1. Zn diffusion along the coincidence interface of Cu(111) with Ti(0001), 4:3 lattice match, 30° rotation, strains of -0.6% and -0.6% in Ti: PBEsol (remark: the same calculation in r2SCAN missed its lab check; an idealized interface) Zn_Cu–V_Cu pair migration barrier along [-101] 0.77 eV, Zn_Cu–V_Cu pair migration barrier along [1-21] 0.77 eV